compound, symmetry, case, theory, remark, result
LaSnO, P4/nmm, "C substituting for O, 1 in 8", GGA-PBEsol, -, ΔE_sub 8.05 eV
(110)-oriented tetragonal MgSO₄ surface, I4₁/amd, film thickness 7.0 Å, GGA-PBEsol, -, CBM depth below vacuum 2.80 eV
Ba3Sn8Bi, P3m1, -, r²SCAN, -, length of lattice vector a 6.475 Å; cell parameter along the c axis 10.87 Å
orthorhombic ZnSiO₃, Ibam, "Te_Zn defect, 1 out of 8", r²SCAN, -, calculated maximum gap around the Fermi energy 2.095 eV; calculated gap between the highest occupied and lowest unoccupied levels 2.095 eV
(10-10)-oriented hexagonal V₂W surface, P6₃/mmc, film thickness 8.5 Å, MACE-MPA-0 (machine-learned potential), -, surface energy σ 2.78 J/m2
(11-20)-oriented rhombohedral B₄PAsSb₂ surface, R3m, film thickness 8.7 Å, GGA-PBEsol, -, surface energy σ 1.33 J/m2
rhombohedral Na₂InBiI₆, R3, "Hf_Bi defect, 1 out of 4", vdW-DF-C09, doubtful: it includes the strain energy of another functional's geometry, ΔE_sub -1.01 eV
orthorhombic V₃Ni₄Si₄, Immm, "Ge_Si defect (8-fold site), 1 out of 12", BLYP, doubtful, net spin magnetisation per cell 0.091 Bohr magnetons
(10-10)-oriented hexagonal Mg₃RhPt₂In₃ surface, P-62m, film thickness 13.3 Å, HSE12, doubtful: it includes the strain energy of another functional's geometry, surface energy σ 1.16 J/m2
orthorhombic Ti₃Fe₂Ru₄Si₃, Imm2, -, rev-vdW-DF2, -, cell volume per atom 12.7 Å3/atom
tetragonal ordered Al₀.₇₅Ga₀.₂₅N, I-42m, -, r²SCAN, -, VRH shear modulus G 126.6 GPa; VRH Young's modulus 315.6 GPa; single-crystal elastic constant C11 302.5 GPa; single-crystal elastic constant C12 161.1 GPa; single-crystal elastic constant C13 160.2 GPa; single-crystal elastic constant C33 301.2 GPa
monoclinic RbSb, P2₁/c, "Si_Sb defect (8-fold site), 1 out of 16", LDA, -, calculated gap between the highest occupied and lowest unoccupied levels 0.085 eV
(101)-oriented tetragonal BaMg₂Bi₂ surface, I4/mmm, film thickness 13.2 Å, HISS, doubtful: it includes the strain energy of another functional's geometry, surface energy σ 0.49 J/m2
AgBiSb2Te4, I4/mmm, -, MACE-MPA-0 (machine-learned potential), -, VRH shear modulus G 16.89 GPa; VRH Young's modulus 44.70 GPa; single-crystal elastic constant C11 96.93 GPa; single-crystal elastic constant C12 18.47 GPa; single-crystal elastic constant C13 14.58 GPa; single-crystal elastic constant C33 90.00 GPa
(11-20)-oriented hexagonal Sc₃Zr surface, P-6m2, film thickness 4.9 Å, HISS, doubtful: it includes the strain energy of another functional's geometry, surface energy σ 1.41 J/m2
(001)-oriented tetragonal HfTiGe surface, I4/mmm, film thickness 22.1 Å, optPBE-vdW, doubtful: it includes the strain energy of another functional's geometry, surface energy σ 1.89 J/m2
(110)-oriented orthorhombic Pt₃Sb₂ surface, Ibam, film thickness 11.1 Å, HSE, doubtful: it includes the strain energy of another functional's geometry, surface energy σ 1.43 J/m2
Ti2CoNi, Amm2, -, HSEsol, -, DOS within ~0.4 eV of EF 0.485 states/eV per atom
Ni₂AgIn₂, -, "film with its surfaces parallel to the (0001) planes, approximately 10 Å thick, indexed in the unit cell of the ordered structure", PBEsol+DMFT, -, largest screened d-shell local moment in the paramagnetic phase 0.072 Bohr magnetons; max. d-shell μ_inst 0.958 Bohr magnetons; effective mass enhancement 1.261
(11-20)-oriented trigonal BeCdSSe surface, P3m1, film thickness 13.3 Å, r²SCAN, -, surface energy σ -0.03 J/m2
trigonal LiBa₃Ru₂O₉, P-3m1, "neutral V_O defect (next to 1 Ru), cell size N_atoms = 30", r²SCAN, -, mean radial displacement of the defect's first coordination shell (positive outward) 0.165 Å; maximum host-atom displacement 0.312 Å
(100)-oriented orthorhombic Mg₂ScSn₃ surface, Cmmm, film thickness 9.0 Å, HSE, doubtful: it includes the strain energy of another functional's geometry, surface energy σ 0.69 J/m2
monoclinic ordered In₀.₆Ga₀.₄P₀.₆Sb₀.₄, Cm, -, PET-OMat-S (machine-learned potential), -, cell volume per atom 27.6 Å3/atom
(100)-oriented orthorhombic KGeNO surface, Pca2₁, film thickness 14.4 Å, HISS+SOC, -, CBM depth below vacuum 1.55 eV
SrPd2In, P63/mmc, -, GAM, -, DOS within ~0.2 eV of EF 0.498 states/eV per atom
BaAuGa₂, -, "film with its surfaces parallel to the (001) planes, thickness ≈ 14 Å, indices referred to the ordered cell, In substituted for the outermost Ga", r²SCAN, -, E_vac − EF 3.78 eV
(11-20)-oriented trigonal SrY₂S₃ surface, P-3m1, film thickness 4.0 Å, r²SCAN+SOC, -, DOS within ~0.2 eV of EF 0.523 states/eV per atom
(100)-oriented tetragonal MoGeSi surface, P4/nmm, film thickness 13.6 Å, PET-OMat-S (machine-learned potential), -, surface energy σ 1.83 J/m2
Co2Pt3Ni, P-3, "neutral Pt vacancy, 36-atom cell, from the pure elements", GGA-PBEsol, -, formation energy 1.75 eV
La4Ir3RhAu2, Cm, -, BLYP, doubtful: it includes the strain energy of another functional's geometry, E_f -0.81 eV/atom
GaSiO3, P-31m, "(10-10) surface, 8.1 Å film", MS-B86bl, -, ionisation energy 7.37 eV
monoclinic Y₂HfO₅, C2/c, "neutral V_Hf defect, cell size N_atoms = 32", GGA-PBEsol, "doubtful: the cell, or its vacuum, may be too small for this result", net spin magnetisation per cell 2 Bohr magnetons; largest on-site spin moment 0.338 Bohr magnetons